First-principles data

| crystal | system | functional | remark | log10 of the ratio of the uptake rate on Si3N4 to that on SiO2 at 350 °C |
|---|---|---|---|---|
| amorphous Si3N4 with NH2 and NH site densities of 4.3 and 4.3 nm⁻², respectively, vs. amorphous SiO2 with an OH site density of 4.1 nm⁻² | initial uptake of HfCl4 after the inhibitor acetylacetone (enol) (100 Pa; a layer with a one-molecule gap in each cell wherever it stays), at 10 Pa precursor | transition-state theory on optB88-vdW//r2SCAN+rVV10 (no better than guessing on published processes) | r2SCAN+rVV10 missed its lab check on sticking probabilities; first steps on ideal surfaces, not a film's selectivity; one patch of a glass that a learned potential made; the slab has a lower form; this approach missed its lab check on selectivity; uptake on Si3N4 may be too high | -6.5 |